compound, system, theory, remark, result
an O vacancy near the interface of amorphous SiO2 on amorphous InGaZnO4, "4.3 Å into the amorphous InGaZnO4 from interface 2, at a site bonded to 4 Zn", DFT-HSE06, one site in one model; one charge is only metastable; the glass itself may hold the carrier; a nearby site is lower; a lower state of another sort isn't counted; includes a wider rearrangement of the stack; not converged with the cell's size; a lower structure may be missing; this method missed its lab check, thermodynamic transition level ε(+2/0) relative to the valence band maximum of amorphous InGaZnO4 2.71 eV; trap level (+2/0) below EC of a-InGaZnO4 -0.09 eV; thermodynamic transition level ε(+2/0) relative to the valence band maximum of amorphous SiO2 3.88 eV; trap level (+2/0) below EC of a-SiO2 3.59 eV
O vacancy plus added NH near the interface between amorphous Al2O3 and the amorphous InGaZnO4 beneath it, distance from interface 1 into the amorphous Al2O3: 2.0 Å, HISS, one site in one model; includes a wider rearrangement of the stack; the same calculation in HSE06 missed its lab check, thermodynamic transition level ε(+3/+2) relative to the valence band maximum of amorphous InGaZnO4 1.80 eV; thermodynamic transition level ε(+2/0) relative to the valence band maximum of amorphous InGaZnO4 2.23 eV
O vacancy near the amorphous HfO2/amorphous InGaZnO4 interface, distance from interface 1 into the amorphous HfO2: 0.0 Å, DFT-HSE06, one site in one model; one charge is only metastable; includes a wider rearrangement of the stack; a lower structure may be missing; this method missed its lab check, thermodynamic transition level ε(+2/+1) relative to the valence band maximum of amorphous InGaZnO4 4.13 eV; thermodynamic transition level ε(+2/0) relative to the valence band maximum of amorphous InGaZnO4 3.41 eV